When Nb$_{3}$CN$_{2}$ in Immm, no. 71 is calculated with PBEsol, the density of states within about 0.2 eV of the Fermi level is 0.434 states/eV per atom.
When the (11$\bar{2}$0) face of CuAg in R$\bar{3}$m, no. 166 (t$_{film}$ = 5.5 Å) is calculated with WC, the density of states within about 0.2 eV of the Fermi level is 0.388 states/eV per atom.
When the (001) face of rutile vanadium dioxide in P4$_{2}$/mnm, no. 136 (t$_{film}$ = 7.0 Å) is calculated with PBE, the density of states within about 0.2 eV of the Fermi level is 0.429 states/eV per atom, the spin polarisation near the Fermi level is 96.29 % and the largest spin moment on one atom is 0.958 μB.
We ran LDA on the (001) face of GaTaAs in C2, no. 5 (t$_{film}$ = 4.5 Å) and found that its density of states within about 0.2 eV of the Fermi level is 0.486 states/eV per atom.